| Crystal | Symmetry | expt. | Functional | Crystal density [g/cc] | Energy relative to competing phases [meV atom⁻¹] | Cohesive energy E$_c$ [eV atom⁻¹] |
|---|---|---|---|---|---|---|
| wurtzite ZnTe | P63mc | ZnTe (F-43m): density 5.72 g/cm³; ZnTe (ZnS type, F-43m): cohesive energy 109 kcal/mol (atomization enthalpy at 298 K, thermochemical cycle) | r2SCAN+rVV10 | 5.70 | 6 | 2.62 |